Calculated properties

CHGNet 0.3.0 (machine-learned potential) gives tetragonal GeN2Na2 in I4/mmm, no. 139 a lowest optical phonon at the zone centre (negative if imaginary) of -179.1 cm⁻¹. PET-OMat-S+D3(BJ) (machine-learned potential) gives monoclinic CsI5Li3Rb in Cm, no. 8 a lowest optical phonon at the zone centre (negative if imaginary) of 28.38 cm⁻¹. DFT (PBEsol) predicts that trigonal CdCsLiO2 in P3m1, no. 156 has a lowest optical phonon at the zone centre (negative if imaginary) of 54.18 cm⁻¹. DFT (PBEsol) gives ZrMn2O6 in P-31m (on the lattice of TiMn2O6) a lowest optical phonon at the zone centre (negative if imaginary) of 157.3 cm⁻¹. DFT (PBEsol) predicts that LaInF6 in Fm-3m (-1% biaxial strain in the (001) plane) has a lowest optical phonon at the zone centre (negative if imaginary) of -53.14 cm⁻¹, a mean electronic relative permittivity of 2.081, a long-wavelength refractive index (mean over directions) of 1.443 and a birefringence (extraordinary less ordinary index) of 0.001. PET-MAD-S 1.6 (machine-learned potential) gives rhombohedral CaPbSe2 in R-3m, no. 166 a lowest optical phonon at the zone centre (negative if imaginary) of 58.43 cm⁻¹, a mean lattice thermal conductivity at 300 K of 1.784 W/(m K), a lattice thermal conductivity across the c axis at 300 K of 1.723 W/(m K), a lattice thermal conductivity along the c axis at 300 K of 1.905 W/(m K) and a mean lattice thermal conductivity at 300 K with a single isotope of each element of 1.796 W/(m K). DFT (PBEsol) predicts that trigonal Pd2Pt in P-3m1, no. 164 has a lowest optical phonon at the zone centre (negative if imaginary) of 80.42 cm⁻¹. DFT (PBEsol) predicts that TiTaCu2 in P-6m2 has a lowest optical phonon at the zone centre (negative if imaginary) of 67.17 cm⁻¹.